First-principles data

compound	symmetry	case	theory	remark	result
diamond (carbon)	-	substitutional Bi, charge state +1, free-carrier scattering neglected	PBEsol (partly with r2SCAN force constants) + T-matrix and Boltzmann transport	the same calculation in r2SCAN missed its lab check on dopants that give free carriers; from a small supercell, whose images affect the defect strongly	critical defect concentration for a 10% drop in κ_L at room temperature 1e+18 cm^-3; critical defect concentration for a 50% drop in κ_L at room temperature 1.6e+19 cm^-3
dipalladium silicide (0001)	P-62m, hexagonal	outer planes as cut: Pd3Si/Pd3Si2/Pd3Si/Pd3Si2 at depths of 0.0/1.7/3.5/5.2 Å	RPBE//rev-vdW-DF2	not checked against measurements	surface energy per unit area (at mid-range chemical potentials) 1.29 J/m2
clean α-Al2O3(0001) surface	-	C atom (bonded to 2 H and 2 C) of intact adsorbed EtCOOH, coverage 0.73 × 10¹⁴ cm⁻²	HSE06 ΔSCF on r2SCAN+rVV10 geometries	at best metastable, as a reacted form is lower	carbon 1s ionisation energy referred to the adsorbate-free surface's vacuum level after calibration against a single measured line 291.32 eV
amorphous SiO2 with a surface OH density of 4.1 nm⁻²	-	O atom (bonded to C and Ti, and to Si of the surface) of intact adsorbed Ti(OMe)4, coverage 0.69 × 10¹⁴ cm⁻²	r2SCAN on r2SCAN+rVV10 geometries	one small patch, and a learned potential made the glass; the surface is metastable, as it has a lower form	ground-state q_Bader(O) -1.36 e; Bader charge of O with the core hole (hole charge included) -0.79 e; number of electrons gained by the adsorbate on core-hole formation from Bader analysis, which overestimates the charge transfer 0.14
free-standing (111) slab of polar orthorhombic (Pca21) Hf0.5Zr0.5O2 with 4 cation layers	-	c-axis polarization, alternating hafnium and zirconium planes, uncovered surfaces	r2SCAN+rVV10	the same calculation in HSE06 missed its lab check; the k-mesh can miss a band edge	IP (bulk VBM, P⁺ surface) 6.55 eV; E_vac − E_VBM(bulk) at the negative polar surface 8.05 eV
fluorine substituting for oxygen in amorphous indium gallium zinc oxide (In:Ga:Zn = 2:3:1)	-	O site originally coordinated by two Ga (1.86, 2.06 Å) and two In (2.20, 2.23 Å), Fermi level at the CBM, relative to ½F2 and ½O2	DD-PBE0	a learned potential made the glass; not checked against measurements; one site in one model; includes a lasting rearrangement of the glass	formation energy in charge state -1 0.46 eV
hafnium(IV) silicate	I41/amd, tetragonal	B atom occupying an O lattice site	DD-RSH-CAM	-	shortest B–O bond length, q = +1 1.59 angstrom; off-center displacement of B (charge state +1) 1.28 angstrom; shortest B–Si bond length, q = -1 1.84 angstrom; off-center displacement of B (charge state -1) 0.17 angstrom; shortest B–Si bond length, q = -2 1.81 angstrom; off-center displacement of B (charge state -2) 0.35 angstrom
Zr5Pt3	P63/mcm, hexagonal	after r2SCAN structural relaxation	LAK + Boltzmann transport with a constant mean free path	not checked against measurements	transverse ordinary magnetoresistance Δρ/ρ_0 (three-axis mean, B × mean free path = 100 T·nm) 4.1 %; transverse ordinary magnetoresistance Δρ/ρ_0 (three-axis mean, B × mean free path = 1000 T·nm) 75 %; longitudinal orbital MR ratio [ρ(B) − ρ(0)]/ρ(0) at Bℓ = 100 T nm, three-axis mean 1.9 %; longitudinal orbital MR ratio [ρ(B) − ρ(0)]/ρ(0) at Bℓ = 1000 T nm, three-axis mean 20 %
CH3CH2C on Ru(10-15)	-	-	rev-vdW-DF2	-	shortest adsorbate-to-substrate C–Ru bond distance 2.15 angstrom; longest carbon-carbon bond length in the adsorbate 1.53 angstrom; d_max(C-H) within the adsorbate 1.12 angstrom
OH-terminated amorphous HfO2 (6.7 OH nm⁻²)	-	HfI4 adsorbed on a full inhibitor layer of acetic acid (bound by AcOH + OH* → C2H3O2* + H2O; 6.7 per nm²), cell footprint 1.19 nm²	r2SCAN+rVV10	not checked against measurements; one patch of a glass that a learned potential made	non-dissociative adsorption energy (negative if bound) -1.68 eV
MoI2_ads → MoI_ads + I_ads on silicon-terminated tetragonal MoSi2(112)	-	-	rev-vdW-DF2	this method puts whole depositions too far uphill	ΔE_rxn (species adsorbed separately) 0.14 eV
amorphous InGaZnO4 quenched at 270 K/ps	-	O atom (bonded to 1 In and 2 Ga at 1.84 to 2.14 Å), pristine, quenched model 2	r2SCAN meta-GGA	such values missed their lab check; a learned potential made the glass	NQCC C_Q for ¹⁷O 5.02 MHz; asymmetry parameter η of the electric field gradient tensor 0.51
Cu	Fm-3m	slip by 1/6[11-2] on (111)	LDA on r2SCAN geometries	not checked against measurements	γ_usf with in-plane atomic positions held fixed and relaxation along the plane normal 202 mJ/m²; generalised stacking fault energy at complete slip, with relaxation restricted to the normal direction 48.6 mJ/m²
the gas-phase abstraction Ru(PhEt)(chd) + OH → Ru(cyclo[C(CH2CH2)CHCHCHCHCH])(chd) + H2O	-	PhEt: ethylbenzene, chd: 1,3-cyclohexadiene	transition-state theory with Eckart tunneling on PW6B95-D3(BJ)//ωB97X-D3(BJ)	not checked against measurements; overstated, as the saddle lies below the reactants	log10 k_HPL at 100 °C (k in cm³/molecule/s) -11.7; log10 k_HPL at 200 °C (k in cm³/molecule/s) -12.1; log10 k_HPL at 300 °C (k in cm³/molecule/s) -12.3; log10 k_HPL at 400 °C (k in cm³/molecule/s) -12.4
Si–Sn bond cleavage in SiH2(OH)-SnH3 (a cluster model of SiGeSn) by HF in aqueous solution	-	3 additional explicit water molecules, 1 M etchant, direct pathway without an adduct, not the lowest path found	ωB97M-V/SMD//B3LYP-D4	this method missed its lab check	Gibbs free energy barrier at 25 °C (largest rise from the reactants or any preceding minimum) 60.5 kJ/mol
gas-phase dissociative electron attachment e⁻ + Zr(NHMe)4 → Zr(NHMe)3⁻ + NHMe	-	-	ωB97M-V//ωB97X-D3(BJ)	not checked against measurements	E_th (thermochemical, 0 K) 3.84 eV
zinc at the Σ5 (210)[001] symmetric tilt grain boundary in fcc rhodium	-	solute at the most compressed Rh site of the GB, 1 atom per 0.81 nm²	r2SCAN meta-GGA	this method missed its lab check	segregation energy relative to a substitutional site in bulk Rh (negative = favorable segregation) -0.08 eV
gaseous ScO(OH)	-	name: hydroxooxoscandium	ωB97M-V//ωB97X-D3(BJ)	not checked against measurements	VIE 9.50 eV; IP_ad 8.73 eV; electron affinity at the fixed neutral geometry 0.78 eV; EA (adiabatic) 0.88 eV; anion vertical detachment energy 0.95 eV
gas-phase dissociative ionization e⁻ + RhH(chd) → RhH + chd⁺ + 2 e⁻	-	chd: 1,3-cyclohexadiene	r2SCAN-D4//ωB97X-D3(BJ)	not checked against measurements	E_th (thermochemical, 0 K) 10.06 eV
single Ti_Si defect 6.1 Å beneath the Si-terminated CoSi2(111) surface	-	-	rev-vdW-DF2	this method missed its lab check on pure metals; the thin clean slab is slightly more stable with its upper planes slid	substitution energy E_sub (Ti on the Si site, elemental solid reference states) -0.24 eV
gas-phase dissociation GaMe(nPr) → Ga(nPr) + CH3	-	-	B2GP-PLYP-D3(BJ)//ωB97X-D3(BJ)	not checked against measurements	bond strength (BDE, 0 K) 1.42 eV
gaseous LaI2	-	name: lanthanum diiodide	CCSD(T)//ωB97X-D3(BJ)	not checked against measurements; spin-contaminated; probably a little low, as the bonds to iodine come out too short	electron affinity at the fixed neutral geometry 1.39 eV
fluorinated beta-Ga2O3(010), 11.6 F/nm²	-	ligand transfer F* + GeCl4 → Cl* + GeFCl3, which hands Cl to a top Ga atom (originally bonded to 3 F and 2 O), simulation cell with a 1.37 nm² cross-section parallel to the surface	transition-state theory on RPBE//r2SCAN+rVV10	r2SCAN+rVV10 missed its lab check on barriers; the products lie above the transition state; the surface is metastable, as it has a lower form	log10 of the reaction rate per free site (s⁻¹) from the gas at 1 Torr and 150 °C -11.5; log10 of the reaction rate per free site (s⁻¹) from the gas at 1 Torr and 250 °C -9.3; log10 of the reaction rate per free site (s⁻¹) from the gas at 1 Torr and 350 °C -7.7
P21/c monoclinic phase of Hf0.5Zr0.5O2 with La dopants on 12.5% of cation sites and W co-dopants on 6.25%	-	no applied stress, one SQS realization with cell contents Hf13Zr13La4W2O64	r2SCAN+rVV10	the monoclinic phase is strongly distorted	average Bader charge per La atom 2.16 e; average Bader charge per Hf atom 2.72 e; average Bader charge per Zr atom 2.69 e; average Bader charge per W atom 3.17 e; average Bader charge per O atom -1.33 e